DFT results

Task: estimate the SevenNet-l3i5 (machine-learned potential) result for Ca₃O₃Ta₂Te₄ [P6₃, no. 173].
Answer: stiffness matrix element C44 11.93 GPa, Poisson's ratio (Hill) 0.367, longitudinal wave speed cL in a polycrystal 3.082 km s⁻¹, speed of sound (shear waves, polycrystal) 1.413 km s⁻¹ and Debye temperature from elastic constants 164.6 K

Task: estimate the PBEsol+DMFT result for Ba₃NiO₄ [R3̄c, no. 167].
Answer: largest local d moment surviving at long times in the paramagnet 1.882 μ_B and highest instantaneous on-site magnetic moment of the d electrons 1.926 μ_B

Q: What does PET-OMat-S (machine-learned potential) give for CuNSSn [R3̄m, no. 166] (remark: without LO-TO splitting)?
A: The highest-frequency Γ mode without LO–TO splitting is 518 cm⁻¹.

Task: estimate the r²SCAN result for Y3Ni [Cmcm].
Answer: density of states within about 0.2 eV of the Fermi energy 1.346 states/eV per atom

Task: estimate the PET-OMAD-S (machine-learned potential) result for HfRh5 [Cmmm] (-0.5% biaxial strain in the (001) plane).
Answer: average volume per atom 14.3 Å³ per atom

Q: What does PBEsol give for a two-dimensional structure of ordered Hf₀.₇₅Ti₀.₂₅S₂ (biaxial strain ε∥ = +3%)?
A: The E_vac − E_CBM is 5.60 eV.

Task: estimate the LDA result for UPdAs2 [P4/nmm].
Answer: magnetic moment per atom 0.27 μB per atom

Task: estimate the r²SCAN result for AgCu₄U [F4̄3m, no. 216] (remark: not the ground state).
Answer: density of states within about 0.2 eV of the Fermi energy 1.344 states/eV per atom, spin polarisation in the vicinity of the Fermi level 60.64 % and maximum atom-resolved spin moment 2.107 μ_B

Q: What does PET-OMAD-S (machine-learned potential) give for Mo₄V₃ [I4/mmm, no. 139] ((110) in-plane biaxial strain of +0.75%)?
A: The E_strained − E_unstrained is 1.351 meV per atom and the average in-plane stress (tensile positive) is 1.972 GPa.

Task: estimate the RPA@PBEsol result for Co₂LiSi [Fm3̄m, no. 225] (remark: doubtful: it includes the strain energy of another functional's geometry).
Answer: heat of formation -0.30 eV atom⁻¹

Task: estimate the HSE06 result for KUCuS3 [Cmcm] (remark: doubtful: it includes the strain energy of another functional's geometry).
Answer: heat of formation -1.56 eV atom⁻¹

Q: What does optB88-vdW give for C₃Cr₂V₂ [C2/m, no. 12] (remark: doubtful: it includes the strain energy of another functional's geometry)?
A: The heat of formation is -0.36 eV atom⁻¹.

Q: What does PBEsol give for In5GeS4 [I4/m] (on the lattice of Sc5GeS4)?
A: The density of states within about 0.2 eV of the Fermi energy is 0.239 states/eV per atom.

Task: estimate the r²SCAN result for PdV₅ [C2/m, no. 12] ((001) in-plane biaxial strain of -2.25%).
Answer: lattice parameter a 9.211 Å, b-axis lattice constant 2.974 Å, lattice constant c 6.031 Å, D_calc 7.614 g/cc, avg. NN distance rNN 2.528 Å and shortest bond length from Pd to its first coordination sphere 2.625 Å

Task: estimate the PBEsol result for Ge₂Pb₃SSe₄ [R3m, no. 160] (at the lattice parameters of Pb₃Sn₂SSe₄).
Answer: CBM effective mass 0.21 m_0

Q: What does LAK give for Bi₂Ge₃Se₆ [R3m, no. 160] (under 0.5 GPa pressure)?
A: The density of states within about 0.4 eV of the Fermi energy is 0.162 states/eV per atom.